## tetragonal KGdIr2S6 in #123
HSEsol results
calculated energy band gap: 0.0 eV

## InGaSe2, nanosheet
DFT-PBEsol results
calculated energy band gap: 1.6 eV

## orthorhombic Ca2ZrSnO6 in #25
SevenNet-l3i5 (machine-learned potential) results
volume: 14 Å³/atom

## trigonal InGaAl2Sb4 in #156, -3% equibiaxial strain in (0001), other strain components zero
DFT-r2SCAN results
calculated minimum direct band gap: 0.628 eV